Simulation summary

3C-SiC [F-43m], +3% biaxial strain in the (001) plane, other dimensions held by GW (G0W0 from PBEsol) => theoretical lowest direct band-gap energy E<sub>dir</sub> 5.420 eV [expt.: unstrained SiC (3C, F-43m): smallest direct gap 6.0 eV (298 K)]